Computed values

Calculations on gaseous CrO2(OH)2 (name: dihydroxodioxochromium) with binary-encounter-Bethe (BEB) theory on G0W0 levels//ωB97X-D3(BJ) (remark: not checked against measurements) yield a total electron impact ionisation cross-section at 12 eV of 0.00216 Å², a total electron impact ionisation cross-section at 15 eV of 0.625 Å², a total electron impact ionisation cross-section at 20 eV of 2.57 Å², a total electron impact ionisation cross-section at 30 eV of 5.61 Å², a total electron impact ionisation cross-section at 50 eV of 8.71 Å² and a total electron impact ionisation cross-section at 70 eV of 9.85 Å². Calculations on gaseous MgF(OH) (name: fluoro(hydroxo)magnesium) with binary-encounter-Bethe (BEB) theory on G0W0 levels//ωB97X-D3(BJ) (remark: not checked against measurements) yield a total electron impact ionisation cross-section at 12 eV of 0.0847 Å², a total electron impact ionisation cross-section at 15 eV of 0.635 Å², a total electron impact ionisation cross-section at 20 eV of 1.85 Å², a total electron impact ionisation cross-section at 30 eV of 3.56 Å², a total electron impact ionisation cross-section at 50 eV of 5.16 Å² and a total electron impact ionisation cross-section at 70 eV of 5.67 Å².